Computed values

With r²SCAN-D4/SMD//B3LYP-D4, we obtain for the aqueous cleavage of the Ge-O bond of Ge(OH)3-OGe(OH)3 (a cluster model of GeO2) by OH⁻ (1 further explicit water, etchant at 1 mol/L, associative path) (remark: this method missed its lab check; the change with temperature is unreliable; with so few waters the barrier may be far off) a log10 of the Eyring rate per bond in s⁻¹ (80 °C, 1 mol/L of etchant) of 7.8.

Calculations on an O atom (neighbours Ga at 1.83 Å (which has 4 O), Zn at 1.94 Å (4 O), Zn at 2.01 Å (5 O); 1.5 Å from the defect) at an O vacancy (charge +2; the missing O was bonded to 4 Zn; nearest metals Zn at 1.8 Å, Zn at 2.1 Å, Zn at 2.4 Å, Zn at 2.5 Å and Ga at 3.0 Å) in amorphous gallium zinc oxide with an atomic Ga:Zn ratio of 1:1 with r²SCAN ΔSCF (remark: not checked against measurements; a learned potential made the glass; without the cell's charged background, about 0.2 eV higher per unit of positive charge) yield a core-level O 1s binding-energy shift (relative to its element's mean in the defect-free film) of -0.15 eV.

With DFT (r2SCAN), we obtain for an O atom (bonded to 1 Ga and 3 Zn; 2.76 Å from the defect) at an O vacancy (charge 0; the missing O was bonded to 2 Ga and 2 Zn; nearest metals Ga at 1.5 Å, Zn at 1.5 Å, Ga at 1.9 Å, Zn at 2.9 Å and Ga at 3.5 Å) in amorphous gallium zinc oxide with an atomic Ga:Zn ratio of 1:2 (remark: such values missed their lab check; a learned potential made the glass; the sign means little, as η is near 1) a quadrupole coupling C_Q of ¹⁷O of -1.37 MHz and a field-gradient asymmetry η of 0.94.

With r²SCAN ΔSCF on r²SCAN+rVV10 geometries, we obtain for an O atom (bonded to C; one of 5 alike) of intact adsorbed Cr(CO)6 on NiSi(010) (clean surface, Pnma indexing, b = shortest axis) (adsorption density 0.89 nm⁻²) (remark: not checked against measurements; the thin slab distorts; the surface is metastable, as it has a lower form; at best metastable, as a reacted form is lower) a core-level O 1s binding-energy shift (relative to O bonded to C in gaseous Cr(CO)6, after adding the adsorbate-free surface's work function) of -2.39 eV, an initial-state part of the O 1s shift (relative to O bonded to C in gaseous Cr(CO)6, after adding the adsorbate-free surface's work function) of -0.54 eV and a final-state (screening) part of the O 1s shift (relative to O bonded to C in gaseous Cr(CO)6, after adding the adsorbate-free surface's work function) of -1.85 eV.

Calculations on a pair of neutral Os and Ir atoms in vacuum (lowest-energy electronic solution found, classical scattering integral over the repulsive part of the pair potential, energy as E_CM) with scalar-relativistic ωB97M-V (remark: not checked against measurements) yield a momentum-transfer cross section (at 100 eV) of 5.19 Å², a momentum-transfer cross section (at 300 eV) of 3.61 Å², a momentum-transfer cross section (at 1000 eV) of 2.21 Å² and a momentum-transfer cross section (at 3000 eV) of 1.31 Å².

With r²SCAN+rVV10, we obtain for SiHMe3 adsorbed on a free monolayer of WS2 (associative (non-dissociative) adsorption at 0.72 nm⁻²) (remark: not checked against measurements) an adsorption energy (negative if bound) of -0.32 eV.

Calculations on an O atom (bonded to 2 In and 1 Ga; 3.29 Å from the defect) at an O vacancy holding one H (charge -1; as H on metal; the missing O was bonded to 1 In and 3 Zn; nearest metals Zn at 1.7 Å, Zn at 1.9 Å, Zn at 2.0 Å, In at 2.4 Å and Zn at 3.6 Å) in amorphous InGaZnO_x (In/Ga/Zn molar ratio 1/1/4) with DFT (r2SCAN) (remark: such values missed their lab check; a learned potential made the glass; it may ionize in a larger cell; metals trap two of the electrons, and in HSE06 such forms are almost never as stable as charge +1; includes a lasting rearrangement of the glass) yield a quadrupole coupling C_Q of ¹⁷O of 3.85 MHz and a field-gradient asymmetry η of 0.87.

Calculations on the surface reaction AlH2I* → AlH2* + I* over η2-CuAl(001) (Al/Cu termination, b < c < a setting) with RPBE//rev-vdW-DF2 yield an activation barrier from the adsorbed reactant of 0.32 eV and an energy of the transition state relative to the gas-phase reactant of -1.36 eV.